First-principles data

With the study of adsorption in HSE06 (starting from r²SCAN+rVV10's structures), we obtain for the monoclinic HgMg₂Te₃(010) surface (Cc) an adsorption energy of CO by HSE06 of -0.37 eV.